DFT results

compound & symmetry & method & shear modulus [GPa] & Young's modulus [GPa] & Poisson ratio & density [g/cm³] & hydrostatic bulk modulus [GPa] & universal anisotropy index & observed \\
\hline
Hf$_{2}$RhTa & P4/mmm & r²SCAN & 69.4 & 183 & 0.32 & 14.4 & 168 & 0.35 & - \\
NbNiP$_{2}$ & Pnma & r²SCAN & 106 & 267 & 0.26 & 6.46 & 183 & 0.21 & density = 6.25 g/cm³ (orthorhombic, directly measured density) \\